Calculated properties

triclinic Zn$_{2}$PtO$_{4}$ (space group P1)
functional: r²SCAN
formation energy per atom: -1.22 eV/atom

cubic ordered K$_{0.125}$Na$_{0.875}$ (space group Fm$\bar{3}$m)
functional: r²SCAN
formation energy per atom: 0.03 eV/atom

tetragonal LiBaCuSnS$_{4}$ (space group I$\bar{4}$)
functional: r2SCAN+rVV10
formation energy per atom: -1.19 eV/atom

trigonal Y$_{2}$NiSiCl$_{2}$ (space group P3m1)
functional: r2SCAN+rVV10
formation energy per atom: -1.72 eV/atom

cubic barium metastannate
functional: GGA-PBEsol
formation energy per atom: -2.30 eV/atom

monoclinic NaCaGd$_{3}$Bi$_{2}$Te$_{2}$O$_{13}$ (space group C2/m)
functional: r²SCAN
formation energy per atom: -2.29 eV/atom

rhombohedral ScZrC (space group R3)
functional: r²SCAN
formation energy per atom: -0.67 eV/atom

Tl2WO6 (space group P321)
functional: r2SCAN+U
formation energy per atom: -1.43 eV/atom

Ac3MgIr (space group R3m)
functional: GGA-PBEsol
formation energy per atom: -0.32 eV/atom

TcO3F (space group P21/c)
functional: r2SCAN+rVV10
formation energy per atom: -1.61 eV/atom

NaMgAl6Te10 (space group P1)
functional: r2SCAN+rVV10
formation energy per atom: -0.63 eV/atom

orthorhombic Si$_{2}$OTeF$_{4}$ (space group Cmcm)
functional: r2SCAN+rVV10
formation energy per atom: -2.65 eV/atom

tetragonal TiNi$_{5}$Pt$_{5}$ZnAl$_{8}$ (space group I$\bar{4}$)
functional: r²SCAN
formation energy per atom: -0.79 eV/atom

trigonal dibismuth triselenide (space group P$\bar{3}$c1)
functional: vdW-DF3-opt2
formation energy per atom: -0.36 eV/atom
experiment: Bi2Se3 (R-3m): formation enthalpy -140.2 kJ/mol, or -0.2906 eV/atom

NbGa3 (space group I4/mmm)
functional: r2SCAN+rVV10
formation energy per atom: -0.37 eV/atom

monoclinic Ba$_{2}$Cu$_{2}$ThSe$_{5}$ (space group C2/m)
functional: HSE06
formation energy per atom: -1.67 eV/atom

tetragonal Tb$_{4}$Ga$_{13}$ (space group P4/mmm)
functional: r²SCAN
formation energy per atom: -0.52 eV/atom

tetragonal Li$_{6}$Cu$_{4}$Zn$_{4}$BeSi$_{5}$S$_{20}$ (space group I$\bar{4}$)
functional: r²SCAN
formation energy per atom: -0.97 eV/atom

triclinic cupric selenate (space group P$\bar{1}$)
functional: r2SCANh
formation energy per atom: -0.70 eV/atom
experiment: CuSeO4 (phase not stated): formation enthalpy -480.33 kJ/mol (single crystal, 298 K, solution calorimetry)

rhombohedral In$_{9}$Ga$_{4}$BiP$_{12}$ (space group R3)
functional: r²SCAN
formation energy per atom: -0.37 eV/atom

monoclinic ScTiCo$_{2}$Si$_{2}$ (space group P2$_{1}$/m)
functional: r²SCAN
formation energy per atom: -0.76 eV/atom

orthorhombic Pb$_{26}$BeS$_{27}$ (space group Imm2)
functional: r2SCAN+rVV10
formation energy per atom: -0.66 eV/atom

orthorhombic CaIrAl$_{2}$ (space group Cmcm)
functional: r²SCAN
formation energy per atom: -0.77 eV/atom

orthorhombic La$_{2}$AcBC$_{2}$N (space group Cmcm)
functional: r²SCAN
formation energy per atom: -0.69 eV/atom

HfZr2As3 (space group I4/mmm)
functional: r²SCAN
formation energy per atom: -1.20 eV/atom

triclinic PbBi$_{2}$O$_{4}$ (space group P1)
functional: optB86b-vdW
formation energy per atom: -1.26 eV/atom

tetragonal ordered Mg$_{0.5}$Zn$_{0.5}$O (space group P4/mmm)
functional: r²SCAN
formation energy per atom: -2.27 eV/atom

trigonal AgTi$_{3}$S$_{6}$ (space group P$\bar{3}$1m)
functional: r²SCAN
formation energy per atom: -1.35 eV/atom

trigonal Ba$_{3}$Nb$_{2}$VO$_{9}$ (space group P$\bar{3}$m1)
functional: r²SCAN
formation energy per atom: -3.15 eV/atom

monoclinic CsNaLiSb (space group P2$_{1}$/m)
functional: r2SCAN+rVV10
formation energy per atom: -0.62 eV/atom

tetragonal BaCuTeF (space group P4/nmm)
functional: r²SCAN
formation energy per atom: -2.15 eV/atom

Co8Se3S13 (space group Pm)
functional: r²SCAN
formation energy per atom: -0.42 eV/atom